Computed values

At the r2SCAN + one-dimensional multiphonon theory with HSE06 coupling level, a defect pair of iron incorporated on the gallium sublattice and zinc incorporated on the gallium sublattice in alpha-gallium mononitride (net spin 4 μB at charge 0 and 5 μB at charge -1, in a metastable form at charge 0) (remark: from an extrapolated curve; near or past the s-wave limit, so it only shows fast capture; such values missed their lab check badly, and real capture can be far faster) shows a direct multiphonon capture cross-section at 300 K (hole capture at charge -1) of 3.8e-14 cm².

At the HSE06 + one-dimensional multiphonon theory level, titanium incorporated on the hafnium sublattice in ordered Hf0.5Zr0.5O2 in Pc, #7 (net spin 1 μB at charge -1 and 2 μB at charge -2) (remark: such values missed their lab check badly, and real capture can be far faster) shows a direct multiphonon capture cross-section at 300 K (electron capture at charge -1) of 3.1e-17 cm², a direct multiphonon capture cross-section at 150 K (electron capture at charge -1) of 8.8e-18 cm², a direct multiphonon capture cross-section at 450 K (electron capture at charge -1) of 5.3e-17 cm², a direct multiphonon capture coefficient at 300 K (electron capture at charge -1) of 2.7e-10 cm³/s and an activation energy of the capture cross-section near 300 K (electron capture at charge -1) of 0.04 eV.

At the HISS + one-dimensional multiphonon theory with HSE06 coupling level, a defect pair of interstitial fluorine and interstitial fluorine in InGaZnO4 (indium gallium zinc oxide) in P2/m, #10 (with its cations ordered, net spin 1 μB at charge -1 and 0 μB at charge -2, in a metastable form at charge -2) (remark: one charge is never the lowest (negative U); other routes probably dominate; such values missed their lab check badly, and real capture can be far faster) shows a direct multiphonon capture cross-section at 300 K (electron capture at charge -1) of 5.4e-18 cm².

At the HSE06 + one-dimensional multiphonon theory level, cobalt incorporated on the tin sublattice in rutile tin(IV) oxide in P42/mnm, #136 (net spin 1 μB at charge 0 and 2 μB at charge -1, in a metastable form at charge -1) (remark: a lower electronic state was found; from an extrapolated curve; such values missed their lab check badly, and real capture can be far faster) shows a direct multiphonon capture cross-section at 300 K (electron capture at charge 0) of 4.2e-16 cm², a direct multiphonon capture cross-section at 150 K (electron capture at charge 0) of 5.2e-16 cm², a direct multiphonon capture cross-section at 450 K (electron capture at charge 0) of 3.7e-16 cm², a direct multiphonon capture coefficient at 300 K (electron capture at charge 0) of 1e-08 cm³/s and an activation energy of the capture cross-section near 300 K (electron capture at charge 0) of -0.01 eV.